DFT results

When BaCu8Zn4 (#139) is calculated with r²SCAN, the average Bader volume per Ba atom is 23.8 Å3, the average Bader volume per Cu atom is 14.4 Å3 and the average Bader volume per Zn atom is 13.9 Å3.
We ran r2SCAN+rVV10 on C9H6CoN6O2 (#12) and found that its electric field gradient (EFG) Vzz at cobalt nuclei is 10.6 ×10²¹ V/m², its EFG asymmetry parameter η at the Co site is 0.51, its magnitude of CQ(Co) is 108 MHz, its highest zero-field quadrupole resonance frequency of the Co nuclei is 22.5 MHz, its electric field gradient (EFG) Vzz at oxygen nuclei is -12.7 ×10²¹ V/m² and its EFG asymmetry parameter η at the O site is 0.66.